SnGeSi3 (space group Cm) by PBEsol (remark: doubtful: the gap is so narrow that the bands may be inverted) → m_e* 0.24 mₑ
Na (space group Im-3m) by PBE → elastic constant C44 6.15 GPa, Hill-averaged Poisson ratio 0.344 [experimental value: C44 = 4.2 GPa (cubic, single crystal, 298 K, adiabatic), Poisson's ratio = 0.32 (polycrystal)]
CoIrGeSi (space group P2_1), -0.75% strain applied along the [100] axis by PBE → volume per atom 13.3 Å3/atom
PbZnS2 (space group P4/mmm) by PBE → volume per atom 22.4 Å3/atom
Bi4S3Te3, 2D slab, ε_biax = +2.4% in plane by PBEsol → theoretical VBM–CBM gap 0.34 eV
GeSi3 (space group P3m1), +2.4% biaxial (0001) strain at constant perpendicular cell length by PBE → average nearest-neighbor distance 2.415 Å, minimum first-shell coordination distance d_min of Si 2.397 Å, longest Si bond length in the first coordination shell 2.452 Å
Pt2Co3Fe5 (space group P4/mmm) by r²SCAN (remark: doubtful: it includes the strain energy of another functional's geometry) → formation energy from the elements -0.24 eV/atom
W2GeSiO8 (space group Cmm2) by PET-OMat-S (machine-learned potential) → volume per atom 10.5 Å3/atom
SnAuCu (space group I4/mmm), -4.5% biaxial (110) strain at constant perpendicular cell length by PBE → DOS near E_F (about ±0.2 eV) 0.278 states/eV per atom, strain energy per atom 61.97 meV/atom, average of the two in-plane principal stresses (tension taken as positive) -13.34 GPa
Al2PAs (space group P3m1), +3.6% isotropic strain within the (0001) plane by PBEsol+D3(BJ) → theoretical lowest direct bandgap 1.221 eV
SnGeSi2O8 (space group P2/m), -2.4% isotropic strain within the (001) plane by PBE → longest Ge bond length in the first coordination shell 1.949 Å, out-of-plane strain ε_⊥ for the (001) orientation 2.546 %
Co2BaAsPO8 (space group R3), -1% isotropic strain within the (0001) plane by PBE → net spin moment 0.46 μB/atom